{"formula": "GaN", "case": "Ti dopant on a Ga site, charge +1, atom: Ga with 4 N at 1.94 to 1.99 Å, 3.2 Å from the defect", "xc": "r2SCAN", "net Bader charge on Ga in the ground state [e]": 1.62, "Ga Bader charge variation ΔQ with respect to the perfect lattice [e]": 0.01}
{"formula": "beta-Ga2O3", "case": "Al dopant on a Ga site neighboring a Ga interstitial, charge +1, on the Ga site with 4 O at 1.84 to 1.87 Å, atom: Ga with 4 O at 1.95 to 2.05 Å, 1 Ga at 2.26 Å and 1 Al at 2.60 Å, part of the defect", "xc": "r2SCAN", "net Bader charge on Ga in the ground state [e]": 1.39}